DFT results

* trigonal barium antimonate in P-31m: r²SCAN, averaged at 300 K average hole effective mass 4.28 m_0
* trigonal Ga1 O6 Sb1 Sn1 in P312: a calculation of effective masses (r²SCAN on HSE06's structure, without spin-orbit coupling) average hole effective mass 2.73 m_0, conduction-band density of states effective mass 0.21 m_0, effective electron mass mn* in the direction of lowest mass 0.21 m_0, electron effective mass in the heaviest direction 0.22 m_0, energy separation to the next conduction band at the CBM 5.00 eV, hole density-of-states effective mass 9.82 m_0
* rhombohedral Ge1 Sb1 Te3 in R-3: r²SCAN+D4, averaged at 300 K average hole effective mass 0.49 m_0
* tetragonal indium phosphate in I4₁/amd: a calculation of effective masses (r²SCAN on HSE06's structure, without spin-orbit coupling) average hole effective mass 3.52 m_0, conduction-band density of states effective mass 0.37 m_0, effective electron mass mn* in the direction of lowest mass 0.35 m_0, electron effective mass in the heaviest direction 0.39 m_0, energy separation to the next conduction band at the CBM 1.84 eV, hole density-of-states effective mass 5.41 m_0